Calculations on MgCp2 adsorbed on fluorinated monoclinic HfO2(-111), with 18.3 F per nm² (intact molecule, surface coverage 0.76 nm^-2) with r2SCAN+rVV10 (remark: partly dissociated, with a bond stretched by over 18%; the surface is metastable, as it has a lower form; a bond of the surface opens) yield a net QTAIM charge of the adsorbate of 0.38 e and an E$_{vac}$(after adsorption) − E$_{vac}$(before adsorption) of -1.29 eV. With HSE06, we obtain for La on Zr's site in monoclinic ZrO2 (space group P21/c) (charge +1, spin 1, about C1 symmetry, nucleus: O with 1 O at 2.11 Å and 4 Zr at 2.22 to 2.45 Å, 2.11 Å from the atom with the most spin) (remark: a lower, rearranged state exists) a PAW-sphere p spin population of the atom of 0.385 electrons.